According to r2SCAN, O interstitial defect in the vicinity of the monoclinic HfO2(001)/a-SiO2 interface (depth of 0.1 Å in amorphous SiO2 from interface 2, 2 Si neighbor(s) in charge state 0, 2 Si neighbor(s) in charge state -2) (remark: one site in one model; includes a wider rearrangement of the stack; the defect moves or rebonds away from this site; its depth differs with its charge; the same calculation in HSE06 missed its lab check) has a transition level above valence band of monoclinic HfO2 (0/-2) of 0.39 eV.